Simulation summary

DFT-HSE06 gives tetragonal Nb2RuPdSn2(001) [I-42d, #122] (outermost layer Nb2Sn2, subsurface RuPd, from the bulk band edges) an ionization energy of 4.84 eV.

DFT-r2SCAN predicts that monoclinic ScV3O9(10-1) [C2/c, #15] (outermost layer half a layer of O, subsurface VO, O and O, from the bulk band edges) has an ionization energy of 9.43 eV.